DFT results

We ran r2SCAN+rVV10 on C10H4Cl2N2S [P-1, No. 2] and found that its energy offset between the first and second valence bands is 0.19 eV.
When Ca3Pd4In2 [C2/m, No. 12] is calculated with r²SCAN, the elastic modulus c46 is 3.6 GPa.
When (H3O)CF3SO3 [P21/c, No. 14] is calculated with r2SCAN+rVV10, the electron m* at 4° relative to the a–b plane normal is 0.84 m_0, the electron effective mass along [010] is 1.0 m_0 and the conduction-band effective mass at 4° from the a axis is 2.7 m_0.
We ran r²SCAN on UB4 [P4/mbm] and found that its 450 nm reflectance is 40 %, its 550 nm reflectance is 45 %, its 633 nm reflectance is 51 % and its 650 nm reflectance is 51 %.
When Zr2ZnGa3 [R-3m, No. 166] is calculated with r²SCAN, the zirconium 4d occupation number per atom is 3.2, the Zr 4d-band center vs. E_F (occupied states) is -1.74 eV, the zinc 3d occupation number per atom is 9.9, the Zn 3d-band center vs. E_F (occupied states) is -7.75 eV, the gallium 4s occupation number per atom is 1.0 and the Ga 4s-band center vs. E_F (occupied states) is -7.20 eV.
We ran r²SCAN on MgCuZn [Imma] and found that its first-neighbor distance r(Cu–Zn) is 2.50 Å and its first-neighbor distance r(Mg–Cu) is 2.91 Å.
We ran r²SCAN on YPd4GaAl2 [R-3m, No. 166] and found that its real dielectric function ε_1(633 nm) is -13 and its ε″(633 nm) is 10.
When Ni8Sb [I4/mmm] is calculated with r²SCAN, the nickel 3d occupation number per atom is 8.9, the Ni 3d-band center vs. E_F (occupied states) is -2.13 eV, the antimony 5s occupation number per atom is 1.6, the Sb 5s-band center vs. E_F (occupied states) is -11.17 eV, the antimony 5p occupation number per atom is 3.6 and the Sb 5p-band center vs. E_F (occupied states) is -5.53 eV.
We ran HSE on Co2Zn3Si [Fd-3m, No. 227] and found that its maximum absolute local magnetic moment on Co (atomic-sphere integration) is 1.01 Bohr magnetons.
We ran r²SCAN on Cr2CN [Pmm2] and found that its elastic modulus c11 is 917 GPa, its elastic modulus c12 is 131 GPa, its elastic modulus c13 is 128 GPa, its elastic modulus c22 is 639 GPa, its elastic modulus c23 is 140 GPa and its elastic modulus c33 is 684 GPa.
We ran r²SCAN on MgZn2Sb2 [P-3m1, No. 164] and found that its 450 nm reflectance is 56 %, its 550 nm reflectance is 49 %, its 633 nm reflectance is 47 % and its 650 nm reflectance is 47 %.
We ran r²SCAN on Na2CaHfSe4 [P2/m, No. 10] and found that its electron DOS mass m_de is 1.2 m_0, its effective density of states in the conduction band at 300 K is 3.5e+19 cm^-3, its energy separation to the next conduction band is 1.36 eV, its hole effective mass m_p* is 0.58 m_0, its m_dh* is 1.0 m_0 and its N_v at 300 K is 2.6e+19 cm^-3.